DFT results

O interstitial in amorphous In-Zn-O (In:Zn = 2:1), charge -1, with O bonded to Zn at 1.97 Å, Zn at 2.05 Å, In at 2.17 Å by DFT (r2SCAN) (remark: a learned potential made the glass) => Bader charge of that O -0.97 e
interstitial O in amorphous In-Ga-Zn oxide (In:Ga:Zn = 1:3:6), charge -1, with O bonded to Ga at 1.85 Å, Zn at 1.90 Å, Zn at 2.07 Å by DFT (r2SCAN) (remark: a learned potential made the glass) => Bader charge of that O -1.28 e
oxygen interstitial (O_i) in a-In-Ga-Zn-O with In:Ga:Zn = 3:1:2, charge -1, with O bonded to Ga at 1.80 Å, Zn at 1.97 Å, In at 2.14 Å by DFT (r2SCAN) (remark: a learned potential made the glass) => Bader charge of that O -1.28 e